Calculated properties

GGA-PBEsol run on Nb2AlC MAX phase (space group P63/mmc), +0.8% biaxial strain in the (11-20) plane finished: mean atomic volume = 14.5 Å^3/atom
GGA-PBEsol run on TiHfSi (space group P6₃/mmc), -1.2% biaxial strain in the (0001) plane (remark: doubtful) finished: DOS within ~0.2 eV of EF = 0.368 states/eV per atom